DFT results

TiSi3O8 in Fmm2, at the lattice parameters of GeSi3O8 by PBEsol (remark: doubtful) => hole eff. mass (directional harmonic avg.) 1.567 m0
Al3Sc2YN6 in Cm by r²SCAN => hole eff. mass (directional harmonic avg.) 0.488 m0
Hf3SnO8 in P-4m2 by r²SCAN (remark: doubtful) => hole eff. mass (directional harmonic avg.) 1.798 m0
Na3ScF6 in Fm-3m by r²SCAN (remark: doubtful) => hole eff. mass (directional harmonic avg.) 3.582 m0